Simulation summary

DFT-PBE predicts that lanthanum phosphide [P6_3/mmc] (no spin) has a density of 4.94 g/cm³, a cohesive energy of 5.23 eV/atom and a states at Fermi level of 0.03 per eV per atom. As measured, LaP (Fm-3m) has a density of 5.22 g/cm³ and a cohesive energy of 1050 kJ/mol (heats of formation). DFT-r2SCAN gives EuRh3C [Pm-3m] a density of 10.71 g/cm³, an energy above competing phases of 24 meV/atom, a cohesive energy of 5.50 eV/atom and a states at Fermi level of 1.37 per eV per atom. DFT-PBE gives Y2Mo3Al [P63/mmc] a density of 6.89 g/cm³, an energy above competing phases of 79 meV/atom, a cohesive energy of 5.20 eV/atom and a states at Fermi level of 1.16 per eV per atom. DFT-r2SCAN predicts that LiCu3TiS4 [P-43m] has a density of 3.78 g/cm³, an energy above competing phases of -38 meV/atom and a cohesive energy of 4.28 eV/atom. r2SCAN+rVV10 predicts that CaAs [P-62m] has a density of 3.67 g/cm³, an energy above competing phases of -35 meV/atom and a cohesive energy of 3.93 eV/atom. r2SCAN+D4 predicts that NbNI [P4/nmm] has a density of 6.32 g/cm³, an energy above competing phases of 205 meV/atom and a states at Fermi level of 0.31 per eV per atom. DFT-HSE06 predicts that Ca3La2N3 [I4/mmm] has a density of 4.07 g/cm³. DFT-r2SCAN gives zircon-type dysprosium vanadate a density of 5.80 g/cm³ and an energy above competing phases of -203 meV/atom. DFT-r2SCAN predicts that KCuMgS2 [I-4m2] has a density of 3.00 g/cm³, an energy above competing phases of 14 meV/atom and a cohesive energy of 3.66 eV/atom. DFT-r2SCAN predicts that ScCr3S6 [R3] has a density of 3.61 g/cm³, an energy above competing phases of 49 meV/atom and a cohesive energy of 4.51 eV/atom. DFT-r2SCAN predicts that Rb2Co2O5 [Cccm] has a density of 3.40 g/cm³, an energy above competing phases of 104 meV/atom and a cohesive energy of 4.11 eV/atom. DFT-PBE predicts that Li7CuGa2 [Imma] has a density of 2.65 g/cm³, an energy above competing phases of 40 meV/atom, a cohesive energy of 2.16 eV/atom and a states at Fermi level of 0.30 per eV per atom.